{"formula": "prereaction complex for gas-phase formation of In(NH₂NH)F₂ and HF from InF₃ and N₂H₄ by protonolysis", "case": "singlet state", "xc": "ωB97X-D3(BJ)", "H–F distance (bond formed in the reaction) [Å]": 2.10, "MBO(H–F) for the bond formed during the reaction": 0.04}
{"formula": "gas-phase reaction MoOF4 + Si(OOH)(OSiH3)3 → MoO(OOSi(OSiH3)3)F3 + HF", "case": "second reactant: a molecular model of a hydroperoxide; surface modeled: silica", "xc": "ωB97X-D3(BJ)", "d(H–F) of the new bond in the second product [Å]": 0.93, "Mayer bond order (MBO) of the newly formed H–F bond in the second product": 0.97}
{"formula": "gas-phase TS for WF₆ + B(OH)(OSiH₃)₂ → W(OB(OSiH₃)₂)F₅ + HF", "case": "singlet path; second reactant: a molecular model of boron's hydroxyl; surface modeled: silica", "xc": "ωB97X-D3(BJ)", "r_H–F (forming bond) [Å]": 1.07, "forming-bond H-F Mayer BO": 0.62}
{"formula": "TS of the protolysis TaF₅(g) + HCOOH(g) → Ta(HCOO)F₄(g) + HF(g)", "case": "singlet PES", "xc": "ωB97X-D3(BJ)", "r_H–F (forming bond) [Å]": 0.97, "forming-bond H-F Mayer BO": 0.83}
{"formula": "gas-phase reaction CH3CH2OH + SiF(OSiH3)3 → HF + Si(OSiH3)3(OCH2CH3)", "case": "second reactant: a molecular model of a fluoride; surface modeled: silica", "xc": "ωB97X-D3(BJ)", "interatomic distance R(H-F) of the newly created bond in the first product [Å]": 0.93, "H–F Mayer bond order in the first product (new bond)": 0.97, "d(Si–O) of the new bond in the second product [Å]": 1.63, "Mayer bond order (MBO) of the newly formed Si–O bond in the second product": 1.22, "Hirshfeld charge of the reaction-site Si atom in the second product [e]": 0.60}
{"formula": "the gas-phase reaction HF + Si(O)(OSiH3)2 → SiF(OH)(OSiH3)2", "case": "second reactant: a molecular model of a silanone, which is an Si=O; surface modeled: silica", "xc": "ωB97X-D3(BJ)", "d(H-F) for the reacting bond of reactant 1 [Å]": 0.93, "Mayer's bond order for the reacting hydrogen-fluorine bond in the first-listed reactant": 0.97}
{"formula": "product complex of the gas-phase reaction HF + Si(OH)3(Si(OH)3) → SiH(OH)3 + SiF(OH)3", "case": "singlet; second reactant: a molecular model of an oxygen vacancy, which is an Si-Si bond; surface modeled: silica", "xc": "ωB97X-D3(BJ)", "length of the H–F bond that is cleaved in the reaction [Å]": 5.68, "bond order (Mayer) of the H–F bond broken on going from reactants to products": 0.00, "internuclear distance R(Si-Si) of the bond that undergoes scission [Å]": 4.51, "MBO(Si–Si), bond broken by the reaction": 0.00, "H–Si distance (bond formed in the reaction) [Å]": 1.48, "MBO(H–Si) for the bond formed during the reaction": 0.96}
{"formula": "the reactant complex of the gas-phase protolysis WF6 + HN(CH3)2 → W(N(CH3)2)F5 + HF", "case": "singlet", "xc": "ωB97X-D3(BJ)", "H–F distance (bond formed in the reaction) [Å]": 2.23, "MBO(H–F) for the bond formed during the reaction": 0.00}
{"formula": "TS of the protolysis MoOF₄(g) + CH₃OH(g) → MoO(CH₃O)F₃(g) + HF(g)", "case": "singlet PES", "xc": "ωB97X-D3(BJ)", "r_H–F (forming bond) [Å]": 1.18, "forming-bond H-F Mayer BO": 0.45}
{"formula": "transition structure for gas-phase silyl-group transfer between MoO₂F₂ and SiHCl₃ to form MoO₂(SiCl₃)F and HF", "case": "singlet PES", "xc": "ωB97X-D3(BJ)", "r_H–F (forming bond) [Å]": 1.17, "forming-bond H-F Mayer BO": 0.42}
{"formula": "gas-phase TS for WF₆ + SiH(OSiH₃)₃ → W(Si(OSiH₃)₃)F₅ + HF", "case": "singlet path; second reactant: a molecular model of a hydride; surface modeled: silica", "xc": "ωB97X-D3(BJ)", "r_H–F (forming bond) [Å]": 1.15, "forming-bond H-F Mayer BO": 0.40}
{"formula": "the transition state of the gas-phase silylation TaF5 + SiH2Cl2 → Ta(SiHCl2)F4 + HF", "case": "singlet path", "xc": "ωB97X-D3(BJ)", "r_H–F (forming bond) [Å]": 1.06, "forming-bond H-F Mayer BO": 0.60}
{"formula": "gas-phase reaction HF + Si(NH2)4 → NH3 + SiF(NH2)3", "case": "second reactant: a molecular model of an amino group; surface modeled: silicon nitride", "xc": "ωB97X-D3(BJ)", "d(H-F) for the reacting bond of reactant 1 [Å]": 0.93, "Mayer's bond order for the reacting hydrogen-fluorine bond in the first-listed reactant": 0.97, "R_Si–N (reacting bond in reactant 2) [Å]": 1.72, "MBO of the reacting Si–N bond in reactant 2": 1.18, "silicon partial charge in reactant 2 (Hirshfeld scheme) [e]": 0.46}
{"formula": "the transition state of the gas-phase reaction HF + Si(CH3)(OSiH3)3 → CH4 + SiF(OSiH3)3", "case": "singlet path; second reactant: a molecular model of a methyl; surface modeled: a low-k organosilicate", "xc": "ωB97X-D3(BJ)", "length of the H-F bond being cleaved [Å]": 1.27, "Mayer bond order of the breaking H–F bond": 0.30, "length of the Si-C bond being cleaved [Å]": 2.10, "Mayer bond order of the breaking Si–C bond": 0.64, "r_H–C (forming bond) [Å]": 1.27, "forming-bond H-C Mayer BO": 0.51}